Simulation summary

According to SevenNet-l3i5 (machine-learned potential), Nb2V3Fe (R-3m) (+1.5% biaxial strain in the (0001) plane) has a lowest optical phonon frequency at Γ (imaginary shown as negative) of 97.79 cm^-1.

At the SevenNet-0 (machine-learned potential) level, NaLaVO₄ (No. 129) (-0.75% [001] uniaxial strain) (remark: not the ground state) shows a lowest optical phonon frequency at Γ (imaginary shown as negative) of 60.09 cm^-1.

At the HSE level, K₃SH (No. 221) shows a lowest optical phonon frequency at Γ (imaginary shown as negative) of 35.46 cm^-1.

At the r²SCAN level, KBiO₂ (No. 15) (+3% biaxial (010) strain at constant perpendicular cell length) shows a lowest optical phonon frequency at Γ (imaginary shown as negative) of 65.68 cm^-1, a one-third of the trace of the high-frequency dielectric tensor of 3.823 and a zero-frequency electronic refractive index (directional average) of 1.955.